First-principles data

compound	symmetry	system	observed	method	remark	result
BaSrSn	Pnma	mobile holes (h⁺)	-	r2SCAN + spin-orbit coupling	The undoped crystal's own electrons and holes change the coefficient by 10 μV/K or more up to 10¹⁹ per cm³ at 600 K and up to 10²⁰ at 900 K, and the second set's often at heavier doping and lower temperature too. Those values, of which some even have their sign reversed, hang on the gap, and on giving electrons and holes the same relaxation time. r2SCAN usually makes a gap too narrow. HSE06 gives these bands a gap of 0.33 eV	Seebeck coefficient at 900 K and a carrier concentration of 1e+19 cm⁻³ 14 μV K⁻¹
Pd3Pt2	I4/mmm	-	-	r2SCAN + spin-orbit coupling	-	magnetocrystalline anisotropy coefficient 1.01 MJ/m³; magnetic anisotropy energy (MAE) 0.095 meV per magnetic atom; magnetocrystalline anisotropy field μ₀H_A 11 T; hardness parameter κ 4.83; theoretical (BH)_max 11 kJ/m³
monoclinic Ba2BiSbO6	-	lanthanum-for-barium substitution	-	r2SCAN with HSE06 band edges	-	(+/-) charge transition level below the CBM 0.29 eV
Y4AuTe2Se	P2/m	197Au Mössbauer effect	-	r2SCAN+rVV10	-	quadrupole splitting ΔEQ of Au 3.21 mm/s; electric field gradient (EFG) Vzz at gold nuclei 26.7 ×10²¹ V/m²; Au quadrupolar asymmetry parameter ηQ 0.93
AcCoPuO6	C2	-	-	r2SCAN+U	-	NN Pu–O separation 2.00 Å; NN Co–O separation 2.09 Å; NN Ac–O separation 2.52 Å
Cr2Ni6Ru	C2/m	-	-	r2SCAN + spin-orbit coupling	-	orbital magnetic moment of ruthenium with spins along the b axis 0.044 Bohr magnetons; Ru orbital moment for magnetization along [0.11 0 1] 0.046 Bohr magnetons
Y3Au3Sb4	I-43d	oxygen-for-antimony substitution	-	HSE06	-	(2-/3-) charge transition level above the VBM 0.91 eV; (2-/3-) charge transition level below the CBM 0.06 eV
ZnAl2S4(100) (Fd-3m) on top of CsCuO(100) (Cmcm)	-	-	-	r2SCAN+rVV10 with HSE06 band edges	this method missed its lab check	VBM of ZnAl2S4 relative to CsCuO -0.91 eV; CBM of ZnAl2S4 relative to CsCuO 0.32 eV
GaSb(100) (F-43m) on top of PtAs2(100) (Pa-3)	-	-	-	r2SCAN+rVV10 with HSE06 band edges	-	VBM of GaSb relative to PtAs2 0.09 eV; CBM of GaSb relative to PtAs2 0.06 eV
SrPt2Al5	Immm	-	-	r2SCAN	-	electric field gradient (EFG) Vzz at platinum nuclei 1.79 ×10²¹ V/m²; Pt quadrupolar asymmetry parameter ηQ 0.40
Zn(0001) on MoN(0001) (δ-MoN structure)	-	-	-	r2SCAN+rVV10	-	W_adh (upper limit 2 × metal surface energy) 1.60 J/m2
Co6AgP4	P-6m2	-	-	r2SCAN + spin-orbit coupling	-	magnetocrystalline anisotropy coefficient -0.016 MJ/m³; magnetic anisotropy energy (MAE) -0.0041 meV per magnetic atom
cubic samaria	-	600 K	-	r2SCAN	-	phonon thermal conductivity for a grain size of 100 nm 3.4 W m⁻¹ K⁻¹; CV per unit volume 2.41 MJ/(m³ K); mode-heat-capacity-weighted average anharmonic linewidth as a percentage of frequency 3.4; third- to second-order force ratio F3/F2 in percent at classical thermal displacements 21
BiI3/In2Se3-down heterobilayer	-	-	-	r2SCAN+rVV10 with HSE06 band edges	-	CBM of BiI3 relative to In2Se3-down -0.768 eV
SrCa2O3	P-3m1	nitrogen-for-oxygen substitution, 1b position, fractional coordinates 0, 0, 0.5	-	r2SCAN with HSE06 band edges	-	emission bandwidth at 300 K for hole capture by a center of charge -1 0.60 eV
La2Mg4RhPt	Amm2	-	-	r2SCAN	-	electric field gradient (EFG) Vzz at platinum nuclei 29.6 ×10²¹ V/m²; Pt quadrupolar asymmetry parameter ηQ 0.60
hexagonal zirconium monoxide	-	O(1s) photoemission peak	-	HSE06	-	binding energy below the Fermi energy 531.11 eV
Pb2VO2(SeO3)2Cl	P2_1	structure relaxed at the r²SCAN level	Pb2VO2(SeO3)2Cl (monoclinic): band gap = 2.41 eV	G0W0@r2SCAN, plus r2SCAN's shift by spin-orbit coupling	-	calculated band gap 3.03 eV
Ca2AgFeO3Se	P4/nmm	-	-	r2SCAN + spin-orbit coupling	-	mL(Fe) with spins along the c direction 0.016 Bohr magnetons; m_orb(Fe) for M ∥ [110] 0.017 Bohr magnetons
La2PtAg	P2_1/m	-	-	r2SCAN	-	electric field gradient (EFG) Vzz at platinum nuclei 15.3 ×10²¹ V/m²; Pt quadrupolar asymmetry parameter ηQ 0.55
Mg5RhIr2	Pbam	193Ir Mössbauer effect	-	r2SCAN	-	quadrupole splitting ΔEQ of Ir 1.75 mm/s; electric field gradient (EFG) Vzz at iridium nuclei 10.4 ×10²¹ V/m²; Ir quadrupolar asymmetry parameter ηQ 0.73
Na4Rh3VS8	R-3m	-	-	r2SCAN + spin-orbit coupling	-	Rh orbital moment for magnetization along [0.14 0.27 1] 0.002 Bohr magnetons; V orbital moment for magnetization along [0.14 0.27 1] -0.021 Bohr magnetons
BaS3(001) (P-42_1m) on top of SnO2(100) (P4_2/mnm)	-	-	-	r2SCAN+rVV10 with HSE06 band edges	-	VBM of BaS3 relative to SnO2 1.97 eV; CBM of BaS3 relative to SnO2 1.57 eV
SrZnAsF	P4/nmm	-	-	GW (G0W0@r2SCAN)	-	calculated band gap 1.86 eV
Cs2IrBrCl5	I4mm	193Ir Mössbauer effect	-	r2SCAN+rVV10	-	quadrupole splitting ΔEQ of Ir 5.46 mm/s; electric field gradient (EFG) Vzz at iridium nuclei 34.5 ×10²¹ V/m²; Ir quadrupolar asymmetry parameter ηQ 0.40
Li2RhH4	I4/mmm	-	-	r2SCAN	-	visible light transmittance of a 10 nm film 55 %
Sc4AuAsTe2	P2/m	-	-	r2SCAN	-	electric field gradient (EFG) Vzz at gold nuclei -27.0 ×10²¹ V/m²; Au quadrupolar asymmetry parameter ηQ 0.00; modulus of the gold nuclear quadrupole coupling e²Qq/h 358 MHz; highest nuclear quadrupole resonance frequency of gold 179 MHz
CoTi2Te4	C2/m	-	-	r2SCAN + spin-orbit coupling	-	magnetocrystalline anisotropy coefficient 0.047 MJ/m³; magnetic anisotropy energy (MAE) 0.016 meV per magnetic atom
Mn4AuGeC2	P-6m2	-	-	r2SCAN + spin-orbit coupling	-	magnetocrystalline anisotropy coefficient 0.21 MJ/m³; magnetic anisotropy energy (MAE) 0.030 meV per magnetic atom
Ta3Pd3Te14	P2_1/m	-	-	r2SCAN+rVV10	-	convex hull distance ΔE_hull 4 meV per atom
Ca5AgAu2	I4/mcm	-	-	r2SCAN	-	electric field gradient (EFG) Vzz at gold nuclei -9.63 ×10²¹ V/m²; Au quadrupolar asymmetry parameter ηQ 0.25; modulus of the gold nuclear quadrupole coupling e²Qq/h 127 MHz; highest nuclear quadrupole resonance frequency of gold 64.3 MHz
Mg0.375Ni0.625WO4	P2/c	randomly substituted solid solution	-	r2SCAN+U	-	net spin magnetic moment per atom 0.00 Bohr magnetons per atom